DFT results

1. α-quartz silicon dioxide, H in an interstitial position next to P incorporated on the Si sublattice, total spin moment of 1 μB in the +1 charge state and 0 μB in the 0 charge state, with a metastable structure in the +1 charge state: r²SCAN (remark: one charge is never the lowest (negative U); other motions may carry the capture; one vibration describes it poorly; from an extrapolated curve; such barriers missed their lab check, and real ones can be far lower) ΔEb for e⁻ capture (Marcus), initial charge state +1 0.26 eV
2. a-Ga-Zn-O (cation ratio Ga:Zn = 5:1), O atom (of a hydroxyl; neighbours Ga at 2.02 Å (which has 5 O), Ga at 2.04 Å (5 O); H at 0.967 Å; 0.97 Å from the defect) at interstitial H (charge -1; as a hydroxyl; nearest metals Ga at 2.4 Å, Ga at 2.5 Å, Ga at 2.9 Å, Ga at 3.0 Å and Ga at 3.2 Å): r²SCAN ΔSCF (remark: a learned potential made the glass; metals trap two of the electrons; includes a lasting rearrangement of the glass; without the cell's charged background, about 0.2 eV higher per unit of positive charge) O 1s core-level binding energy shift relative to the O average in the defect-free film 0.41 eV
3. carborundum [F4̄3m], uniaxial strain εzz, z ⊥ (100), εxx = εyy = εxy = 0: RPBE true stress at 18% tensile strain 57.7 GPa, true stress at 21% tensile strain 64.8 GPa, true stress at 24% tensile strain 71.1 GPa, true stress at 27% tensile strain 76.5 GPa, true stress at 30% tensile strain 80.9 GPa
4. InGaZnO₄ quenched into the amorphous state at 3 K ps⁻¹, O atom (bonded to 3 In and 1 Zn; 3.38 Å from the defect) at an O vacancy (charge 0; the missing O was bonded to 1 In, 1 Ga and 1 Zn; nearest metals Zn at 1.5 Å, In at 1.6 Å, Ga at 2.6 Å, Ga at 3.3 Å and In at 3.7 Å): r²SCAN (remark: such values missed their lab check; a learned potential made the glass) ¹⁷O NMR quadrupolar coupling parameter C_Q -2.18 MHz, quadrupolar asymmetry parameter ηQ 0.64